Simulation summary

Ta2W2Ru [I4/mmm] was studied in r2SCAN, where its shear modulus equals 108 GPa, its Young's modulus equals 288 GPa, its Poisson ratio equals 0.33, its density equals 17 g/cm³, its hydrostatic bulk modulus equals 279 GPa and its universal anisotropy index equals 0.13.
K3Mg2AsO6 [C2/m] was studied in r2SCAN shifted to the HSE06 gap, where its refractive index at long wavelengths equals 1.75, its electronic permittivity equals 3.07, its refractive index at 589 nm equals 1.77, its birefringence at long wavelengths equals 0.009, its birefringence at 589 nm equals 0.009 and its Abbe number equals 49.